Q: What does r2SCAN give for trigonal HfNbMoN3 (P312, #149)?
A: The density of states within about 0.4 eV of the Fermi level is 0.223 states/eV per atom.

Task: estimate the PBEsol result for monoclinic Rh2Co3Ni (C2/m, #12).
Answer: density of states within about 0.2 eV of the Fermi level 1.345 states/eV per atom, spin polarisation near the Fermi level -18.47 %, shear modulus (Hill average) 120.3 GPa, Young's modulus (Hill average) 308.9 GPa, largest spin moment on one atom 1.817 μB and Poisson's ratio (Hill average) 0.283